DFT results

According to PET-OMAD-S (machine-learned potential), InAlNSb [R3m] has a GH of 23.62 GPa, a VRH Young's modulus of 63.74 GPa, a C11 of 100.3 GPa, a C12 of 59.85 GPa, a C13 of 43.16 GPa and a C33 of 144.3 GPa.
According to PBE+D3(BJ), trigonal InGaS₂ [#156] (remark: without LO-TO splitting) has a highest-frequency Γ mode without LO–TO splitting of 324 1/cm.
At the DFT-PBEsol level, tetragonal HfZrGe₂O₈ [#82] shows a cell length a of 4.860 Å, a c lattice constant of 10.51 Å, a mass density of 7.264 g/cm³, a mean NN distance of 1.839 Å and an average distance between Ge and its 4 nearest neighbours of 1.781 Å.
At the optB88-vdW level, Zn substituting for Al (Zn_Al) (next to 9 Al and 5 Ru) in tetragonal Ru₂Al₃ [#139] (1 in 15) shows a density of states within about 0.4 eV of the Fermi energy of 0.348 states/eV per atom.
According to PBE+D3(BJ), trigonal Sn₂GeS₃Se₃ [#157] has a compression modulus of 36 GPa.
According to DFT-HSE06, trigonal GaAlAsSb [#156] has a theoretical widest DOS gap near the Fermi level EF of 1.096 eV and a theoretical gap between the highest occupied and lowest unoccupied levels of 1.096 eV.
According to DFT-PBEsol, monoclinic MgVF₅ [#15] has a formation energy of -3.06 eV per atom.
At the DFT-HSE06 level, As substituting for Se (site 3 of 3) in W2SSe3 [P3m1] (8.33% As) shows a theoretical widest DOS gap near the Fermi level EF of 1.005 eV and a theoretical gap between the highest occupied and lowest unoccupied levels of 0.000 eV.